Simulation summary

crystal, symmetry, system, functional, remark, result
clean (-111) face of HfO2 in the monoclinic phase, -, "C atom (in C3H5O2; bonded to 3 H and C) of reacted EtCOOH (split into C3H5O2 (on Hf) and H (on O)), coverage 0.76 per nm²", r2SCAN ΔSCF on r2SCAN+rVV10 geometries, not checked against measurements; other products may be lower, C 1s XPS binding-energy shift relative to C bonded to 3 H and C in propionic acid vapor -0.76 eV; initial-state part of the C 1s shift (relative to C bonded to 3 H and C in gaseous EtCOOH) 0.30 eV; final-state (screening) part of the C 1s shift (relative to C bonded to 3 H and C in gaseous EtCOOH) -1.06 eV
clean Pt(111), -, "F atom (bonded to C; one of 6 alike) of intact adsorbed hexafluoroacetylacetone (enol), coverage 0.94 per nm²", r2SCAN ΔSCF on r2SCAN+rVV10 geometries, "its lab check passed, but had no case like this", "F 1s binding energy (referenced to the Fermi level, calibrated to one measured line) 686.81 eV"
wurtzite GaN, P63mc, "Cd on Ga's site next to a vacancy of Ga, net spin 3 μB at charge -1 and 2 μB at charge -2", DD-r2SCAN, the spin is unsure; the pair isn't bound at some charges, "mass-weighted displacement ΔQ between charge states -1 and -2 1.75 amu^½ Å; max. atomic displacement, -1/-2 0.12 angstrom"
prereactive complex in the gas-phase abstraction reaction of Cl atoms with Zn(C2H5)2 forming Zn(CH3CH)(C2H5) and HCl, -, doublet, PBE0-D3(BJ)//ωB97X-D3(BJ), not checked against measurements, "H_rel (298 K, separated reactants as zero) -214.6 kJ mol⁻¹"